## rhombohedral chromium(III) selenide in R-3, neutral oxygen interstitial (O<sub>i</sub>), 30-atom cell
r2SCAN results
net spin moment of the cell: 0.021 μB
largest spin moment on one atom: 2.925 μB

## hexagonal lanthanum oxide in P-3m1, barium-on-lanthanum substitution (Ba<sub>La</sub>), 1 in 12
WC results
net spin moment of the cell: 0.991 μB
largest spin moment on one atom: 0.089 μB

## ScSi2TaO8 in I-4m2, Al substituting for Si (site 1 of 2), 25% Al
r2SCAN results
net spin moment of the cell: 1 μB
largest spin moment on one atom: 0.153 μB

## Ruddlesden–Popper Ba<sub>3</sub>Zr<sub>2</sub>O<sub>7</sub>, arsenic-on-oxygen substitution (As<sub>O</sub>) (site 2 of 3), 14.3% As
rSCAN results
remark: doubtful: the moment doesn't fit the electron count, so bands are partly filled on this k-mesh
net spin moment of the cell: 0.889 μB
largest spin moment on one atom: 0.350 μB

## monoclinic La1 O8 Ta2 Y1 in C2, molybdenum-on-tantalum substitution (Mo<sub>Ta</sub>) (site 2 of 2), 1 in 8
PW91 results
net spin moment of the cell: 1 μB
largest spin moment on one atom: 0.732 μB

## GeSiC2 in P3m1, neutral C vacancy (next to 4 Ge), under -1% of biaxial strain in the (0001) plane, 32-atom cell
LDA results
remark: doubtful
net spin moment of the cell: 0.386 μB
largest spin moment on one atom: 0.058 μB

## rhombohedral Al1 In1 O6 Sc2 in R3, cadmium-on-aluminum substitution (Cd<sub>Al</sub>), 1 in 4
r²SCAN+rVV10 results
net spin moment of the cell: 1 μB
largest spin moment on one atom: 0.129 μB

## Lu2O3 in Ia-3, neutral Lu vacancy (site 2 of 2), 40-atom cell
LDA results
net spin moment of the cell: 2.995 μB
largest spin moment on one atom: 0.191 μB

## marcasite-type ruthenium diantimonide in Pnnm, silver-on-ruthenium substitution (Ag<sub>Ru</sub>), 1 in 8
vdW-DF-cx results
remark: doubtful
net spin moment of the cell: 0.001 μB
largest spin moment on one atom: 0.000 μB

## rhombohedral ordered GaAs<sub>0.75</sub>Sb<sub>0.25</sub> in R3m, neutral antimony vacancy (V<sub>Sb</sub>), 32-atom cell
LDA results
remark: doubtful
net spin moment of the cell: 0.406 μB
largest spin moment on one atom: 0.082 μB

## BaSrTi2O6 in P4mm, neutral Ba vacancy, 40-atom cell
LAK results
remark: doubtful
net spin moment of the cell: 2 μB

## monoclinic Ge1 N4 Si2 in Cc, neutral nitrogen vacancy (V<sub>N</sub>) (site 1 of 4), 28-atom cell
r2SCAN results
net spin moment of the cell: 1 μB
largest spin moment on one atom: 0.150 μB

## Ga2Al2As3Sb in R3m, neutral As vacancy (next to 4 Al), 32-atom cell
LDA results
remark: doubtful
net spin moment of the cell: 0.000 μB
largest spin moment on one atom: 0.000 μB

## wurtzite aluminum arsenide in P6<sub>3</sub>mc, germanium-on-aluminum substitution (Ge<sub>Al</sub>), 1 in 18
PBE0 results
remark: doubtful
net spin moment of the cell: 1 μB

## rhombohedral ordered AlP<sub>0.75</sub>As<sub>0.25</sub> in R3m, neutral phosphorus vacancy (V<sub>P</sub>) (site 2 of 3), 32-atom cell
PBE results
remark: doubtful: the moment doesn't fit the electron count, so bands are partly filled on this k-mesh
net spin moment of the cell: 0.555 μB
largest spin moment on one atom: 0.033 μB

## rhombohedral Al2 N4 Sc1 Y1 in R-3m, neutral scandium vacancy (V<sub>Sc</sub>), 32-atom cell
PBEsol results
remark: doubtful: the moment doesn't fit the electron count, so bands are partly filled on this k-mesh
net spin moment of the cell: 1.831 μB
largest spin moment on one atom: 0.159 μB

## monoclinic Al1 Cl1 H6 O4 in C2/c, selenium-on-chlorine substitution (Se<sub>Cl</sub>), 1 in 4
RPBE results
net spin moment of the cell: 1 μB
largest spin moment on one atom: 0.372 μB

## Mg2BeZn2S5 in R3m, As substituting for S (next to 1 Be and 3 Zn), 1 in 20
r2SCAN results
remark: doubtful: the moment doesn't fit the electron count, so bands are partly filled on this k-mesh
net spin moment of the cell: 0.778 μB
largest spin moment on one atom: 0.148 μB

## NaNbO3 in R3c, N substituting for O, 1 in 18
PBE results
net spin moment of the cell: 1 μB

## tetragonal thallium tetrafluoroaluminate in I4/mcm, neutral aluminum vacancy (V<sub>Al</sub>), 24-atom cell
PBEsol results
remark: doubtful: the moment doesn't fit the electron count, so bands are partly filled on this k-mesh
net spin moment of the cell: 0.595 μB
largest spin moment on one atom: 0.062 μB

## tetragonal niobium oxytrichloride in P-42<sub>1</sub>m, nitrogen-on-oxygen substitution (N<sub>O</sub>), 25% N
HSE06 results
net spin moment of the cell: 1 μB
largest spin moment on one atom: 0.737 μB

## monoclinic Nb1 O10 Ta2 V1 in Pm, nitrogen-on-oxygen substitution (N<sub>O</sub>) (site 2 of 10), 10% N
PBEsol0 results
net spin moment of the cell: 1 μB
largest spin moment on one atom: 0.545 μB

## trigonal C1 Ge2 Si2 Sn1 in P3m1, gallium-on-tin substitution (Ga<sub>Sn</sub>) (4-fold site), 1 in 6
PBEsol results
remark: doubtful
net spin moment of the cell: 0.376 μB
largest spin moment on one atom: 0.044 μB

## monoclinic Cs2 Se3 Sn1 in C2/m, strontium-on-cesium substitution (Sr<sub>Cs</sub>) (7-fold site), 8.33% Sr
PBEsol results
net spin moment of the cell: 0.979 μB
largest spin moment on one atom: 0.175 μB